Simulation summary

Formula; Space group; System; Theory; Volume [Å³/atom]
MnNi3Al2; I4/mmm, no. 139; I4/mmm ordered phase, 67% dissimilar pairs; MACE-MPA-0 (machine-learned potential); 12.2